At the HSE06 level, tetragonal Co1 Ti4 Zr1 (P4/mmm) shows a density of states within about 0.2 eV of the Fermi level of 0.730 states/eV per atom, a spin polarisation near the Fermi level of -3.76 % and a largest spin moment on one atom of 1.623 μB.
According to WC, hexagonal Pt2 Sn1 U1 (P63/mmc) (biaxially strained by +0.8% in the (0001) plane) has a density of states within about 0.2 eV of the Fermi level of 1.600 states/eV per atom, a spin polarisation near the Fermi level of 44.50 % and a largest spin moment on one atom of 1.224 μB.
According to HSE06, monoclinic Pt1 Se6 Ta1 Ti1 (Cm) (pressure: 1 GPa) has a density of states within about 0.2 eV of the Fermi level of 0.281 states/eV per atom.
According to r²SCAN, orthorhombic Ge1 Si3 W2 (Amm2) (-1.2% axial strain in the [100] direction) has a density of states within about 0.2 eV of the Fermi level of 0.085 states/eV per atom, an energy relative to the unstrained cell of 3.031 meV/atom and a uniaxial stress, positive in tension of -5.697 GPa.
At the PBEsol level, tetragonal As3 Gd2 Ir4 Mn1 (P-4m2) (remark: doubtful) shows a density of states within about 0.2 eV of the Fermi level of 0.502 states/eV per atom and a spin polarisation near the Fermi level of 1.35 %.
According to PBEsol, tetragonal Si2 W1 Zr2 (P4/mbm) (biaxially strained by +0.8% in the (001) plane) has a density of states within about 0.2 eV of the Fermi level of 0.332 states/eV per atom, an energy relative to the unstrained cell of 2.226 meV/atom and a mean in-plane stress, positive in tension of 2.798 GPa.
At the PBEsol level, tetragonal Ba2 Ge1 Pt4 Sb3 (P-4m2) (biaxially strained by +2.4% in the (110) plane) (remark: doubtful) shows a density of states within about 0.2 eV of the Fermi level of 0.589 states/eV per atom.
At the HISS+SOC level, hexagonal Ag1 Ga1 Zr1 (P63/mmc) shows a density of states within about 0.2 eV of the Fermi level of 0.619 states/eV per atom.
According to PBEsol, trigonal C1 In1 Nb1 Ta1 (P-3m1) (using the NbVInC cell parameters) has a density of states within about 0.2 eV of the Fermi level of 0.383 states/eV per atom, a shear modulus (Hill average) of 133.6 GPa, a Young's modulus (Hill average) of 341.2 GPa, an elastic constant C11 of 405.8 GPa, an elastic constant C12 of 141.6 GPa and an elastic constant C13 of 199.6 GPa.
At the PBEsol level, orthorhombic Co1 Gd1 Pb1 Si2 (Aem2) (pressure: 5 GPa) shows a density of states within about 0.2 eV of the Fermi level of 0.428 states/eV per atom, a spin polarisation near the Fermi level of -8.45 % and a largest spin moment on one atom of 6.907 μB.
According to PBEsol, tetragonal Ta4 Ti3 W1 (P4/mmm) has a density of states within about 0.2 eV of the Fermi level of 1.749 states/eV per atom.
According to revTPSS, Y2NiSnO6 (P4/mmm) has a density of states within about 0.2 eV of the Fermi level of 0.122 states/eV per atom and a spin polarisation near the Fermi level of -9.61 %.